Simulation summary

Calculations on an O vacancy near the interface of SiO2 on Si3N4 (model 2) (z = 1.3 Å into a-SiO₂ (z = 0 at interface 1), bonding neighbors: 2 Si) with HSE06 (remark: one site in one model; includes a wider rearrangement of the stack; this method missed its lab check) yield a Franck–Condon (vertical) transition level from charge -1 to -2, above E_v of a-Si₃N₄ of 4.82 eV, a Franck-Condon shift in the final state of the -1 → -2 charge transition of 1.04 eV, a Franck–Condon (vertical) transition level from charge -2 to -1, above E_v of a-Si₃N₄ of 2.65 eV, a Franck-Condon shift in the final state of the -2 → -1 charge transition of 1.13 eV and a ΔQ (-1/-2) of 2.5 amu^½ Å.